- rhombohedral KCd$_4$Sb$_3$ [R-3m, no. 166]: r2SCAN+rVV10 wavelength of the reflectance dip 700 nm, reflectance R(λ$_{dip}$) 37 %
- hexagonal Na$_5$AgAs$_2$ [P6$_3$/mmc, no. 194]: r2SCAN+rVV10 ∂E$_g$/∂p 94.3 meV/GPa, theoretical band gap volume deformation potential -2.62 eV, theoretical dE_g^dir/d ln V -2.62 eV, incompressibility K 27.8 GPa